DFT-PBEsol gives GaInN$_2$ in P3m1 ((0001) biaxial strain, ε = +1.5%) a volume of 13.7 Å³ per atom.
r²SCAN+rVV10 predicts that RuWSi in P-62m (remark: doubtful: the average over energy may be far from the value at the Fermi level itself, and can even change the other way) has a density of states within about 0.2 eV of the Fermi level of 0.915 states/eV per atom.
DFT-HSE06 gives AgInW$_2$O$_8$ (silver indium tungstate) in P2 a calculated band gap of 2.54 eV. Measurements on AgInW2O8 (phase not stated) find a band gap of 3.12 eV.
DFT-PBEsol predicts that GaAlAs2 in P-4m2 (-4.5% biaxial strain in the (001) plane, other dimensions held) (remark: doubtful) has a mean electronic relative permittivity of 10.72.